r²SCAN on HSE06 geometries gives a Ta_Hf-Y_Hf pair in HfZrO₄ (No. 7) (polar orthorhombic phase, Hf and Zr in alternate (001) planes, charge +1, spin 1/2, about C1 symmetry, nucleus: Ta with 7 O at 1.93 to 2.20 Å, part of the defect, 4.32 Å from the atom with the most spin) (remark: transition-metal guests' couplings missed their lab check; a lower, rearranged state exists; the isotropic part lacks core polarization; in a test radical the isotropic part was over 25% off the all-electron value) a tantalum-181 axial hyperfine constant (A∥ − a)/2 of 0.43 MHz.